{"formula": "CaBeO₂", "sg": "P3₁21", "xc": "r2SCAN", "volume [Å³ per atom]": 10}
{"formula": "Ga6Sb4O15", "sg": "P63mc", "xc": "r2SCAN", "volume [Å³ per atom]": 14}
{"formula": "Ca15Ga(BO3)(SeO3)15", "sg": "P1", "xc": "r2SCANh", "volume [Å³ per atom]": 14}
{"formula": "MgSc₄(SH)₂S₆", "sg": "Imm2", "xc": "r2SCAN", "volume [Å³ per atom]": 20}
{"formula": "Cs₄Na₂Gd₂H₃F₉", "sg": "Pm3̄m", "xc": "r2SCAN", "volume [Å³ per atom]": 19}
{"formula": "YAlI₂Br₄", "sg": "P1̄", "xc": "r2SCAN+D4", "volume [Å³ per atom]": 38}
{"formula": "ordered In₃AsSe₂.₅S₀.₅", "sg": "P1", "xc": "r2SCAN+rVV10", "volume [Å³ per atom]": 29}
{"formula": "TiPtB", "sg": "P3̄m1", "xc": "r2SCAN", "volume [Å³ per atom]": 12}